## rhombohedral lanthanum nickel manganese oxide [R-3]
spin Monte Carlo results
net moment as a share of the spins' sum: 100 %

## POCl2F [Pnma]
r2SCAN+rVV10 results
energy above competing phases: 22 meV/atom

## LMP [Pnma], cutoff: 4.4, rate: 1, voltage: 4.16, barrier: 0.35
PyBaMM results
energy delivered per kg of cathode in the simulated cell: 699 Wh/kg
charge delivered per g of cathode in the simulated cell: 169 mAh/g
mean voltage on discharge in the simulated cell: 4.14 V

## wurtzite zinc(II) sulfide
r2SCAN results
energy to dissolve one formula unit of the magnesium compound in the host: 150 meV per formula unit
energy to dissolve one formula unit of the host in the rock-salt magnesium compound: 710 meV per formula unit
energy of the random half-and-half alloy on the host's lattice, above the two compounds: 49 meV per formula unit